Within BEEF-vdW, Zr<sub>2</sub>Hf<sub>2</sub>CoIrSi<sub>4</sub> [C222] is found to have a density of electronic states g(E) within roughly 0.2 eV on either side of the Fermi level of 0.649 states/eV per atom, a spin polarization near E<sub>F</sub> of -4.68 % and a maximum local spin moment of 1.011 μ_B.

V<sub>3</sub>S<sub>2</sub> [I4/mmm] was studied in WC, where its density of electronic states g(E) within roughly 0.2 eV on either side of the Fermi level equals 0.697 states/eV per atom.

Within HSEsol+SOC, SrNiGeN [P4/nmm] (remark: doubtful) is found to have a density of electronic states g(E) within roughly 0.2 eV on either side of the Fermi level of 0.163 states/eV per atom.

Within r2SCAN+SOC, PtAu5 [C2/m] (at 8 GPa) is found to have a density of electronic states g(E) within roughly 0.2 eV on either side of the Fermi level of 0.347 states/eV per atom.

Within PBEsol, BaAu<sub>2</sub>P<sub>4</sub> [I4/mmm] is found to have a density of electronic states g(E) within roughly 0.2 eV on either side of the Fermi level of 0.388 states/eV per atom, a VRH shear modulus G of 12.79 GPa, a modulus of elasticity (Hill average) of 36.55 GPa and a Poisson's ratio (Voigt–Reuss–Hill average) of 0.429.

Within PBEsol, Ca2CuO3 [Immm] (-2% uniaxial strain along [100]) is found to have a density of electronic states g(E) within roughly 0.2 eV on either side of the Fermi level of 0.116 states/eV per atom, a strain energy per atom of 2.739 meV/atom and a σ<sub>uniaxial</sub> (tensile > 0) of -3.658 GPa.

BaSrAu<sub>2</sub>Ga<sub>2</sub>Sn<sub>4</sub> [Amm2] was studied in r2SCAN+rVV10 (remark: doubtful), where its density of electronic states g(E) within roughly 0.2 eV on either side of the Fermi level equals 0.344 states/eV per atom.

Zr<sub>2</sub>AgAuZn<sub>2</sub> [P-6m2] (external pressure of 5 GPa) was studied in WC, where its density of electronic states g(E) within roughly 0.2 eV on either side of the Fermi level equals 0.530 states/eV per atom.

Within r2SCAN, MgY<sub>2</sub>B<sub>6</sub> [P6/mmm] is found to have a density of electronic states g(E) within roughly 0.2 eV on either side of the Fermi level of 0.290 states/eV per atom.

In2AlP3 [P-3m1] (-1% biaxial strain in the (0001) plane) was studied in r2SCAN, where its density of electronic states g(E) within roughly 0.2 eV on either side of the Fermi level equals 0.438 states/eV per atom, its unscreened plasma energy averaged over polarisation directions equals 5.190 eV, its free-carrier plasma energy in the ab plane equals 5.172 eV, its intraband plasma frequency ω<sub>p</sub> (E ∥ c) equals 5.225 eV, its orientationally averaged ρλ figure of merit equals 13.19 10⁻¹⁶ Ω m² and its basal-plane resistivity scaling figure of merit (ρ<sub>0λ</sub>) equals 12.91 10⁻¹⁶ Ω m².

VNiGa [I4mm] was studied in LDA, where its density of electronic states g(E) within roughly 0.2 eV on either side of the Fermi level equals 0.700 states/eV per atom and its mean Fermi velocity ⟨v<sub>F</sub>⟩ equals 2.805 10⁵ m/s.

Within r2SCAN, HfTaTi2N4 [Cmmm] is found to have a density of electronic states g(E) within roughly 0.2 eV on either side of the Fermi level of 0.417 states/eV per atom.

Within PBEsol, MgNi<sub>2</sub>Ga [P4/mmm] (in the MgPd<sub>2</sub>Ga lattice) is found to have a density of electronic states g(E) within roughly 0.2 eV on either side of the Fermi level of 0.658 states/eV per atom, a mean Fermi velocity ⟨v<sub>F</sub>⟩ of 4.260 10⁵ m/s and a maximum local spin moment of 0.000 μ_B.

Within BEEF-vdW, SrAl<sub>2</sub>PtPb [I4mm] is found to have a density of electronic states g(E) within roughly 0.2 eV on either side of the Fermi level of 0.336 states/eV per atom.

D019 Ni<sub>3</sub>In (+1.5% (11-20) biaxial strain) was studied in r2SCAN, where its density of electronic states g(E) within roughly 0.2 eV on either side of the Fermi level equals 0.877 states/eV per atom, its spin polarization near E<sub>F</sub> equals -60.00 %, its maximum local spin moment equals 0.343 μ_B, its strain energy per atom equals 4.897 meV/atom and its mean biaxial stress (tension positive) equals 4.019 GPa.

Within N12-SX, ScRhIr<sub>2</sub> [P4/mmm] is found to have a density of electronic states g(E) within roughly 0.2 eV on either side of the Fermi level of 0.676 states/eV per atom and a mean Fermi velocity ⟨v<sub>F</sub>⟩ of 5.891 10⁵ m/s.